First-principles data

When the reaction MoO2Br2 → MoO2Br* + Br* on amorphous WO$_3$ with 4.1 OH/nm² (model of the native oxide on W) (supercell area of 1.46 nm²) is calculated with r2SCAN+rVV10 (remark: a structure isn't fully relaxed; one patch of a glass that a learned potential made; the saddle may be that of another motion), the Mo–O separation at the saddle point for the bond that forms is 1.87 Å, the Br–W separation at the saddle point for the bond that forms is 2.53 Å, the d$_{TS}$(Mo–Br) of the bond cleaved in the reaction is 3.50 Å and the lower bound for the imaginary normal-mode frequency of the first-order saddle point is 21 cm^-1.